When tetragonal SiO2 (I4_1/amd, #141) is calculated with DFT (PBE) (remark: doubtful: it includes the strain energy of another functional's geometry), the E − E(P3221) is 233.0 meV/atom.
When alpha-quartz GeO2 (P3_121, #152) is calculated with DFT (PBEsol), the E − E(P3221) is 0.00 meV/atom.
When hexagonal HgTe (P6_3/mmc, #194) is calculated with PBE+D3(BJ) (remark: doubtful: it includes the strain energy of another functional's geometry), the E − E(P3221) is 128.1 meV/atom.